Simulation summary

PBEsol run on GaInAl2Te4 [I222] (remark: doubtful: the cell and its end members may not have kept one structure) finished: ΔH_mix relative to In3GaTe4 (I422) and Al3GaTe4 (I422) = 55.37 meV/atom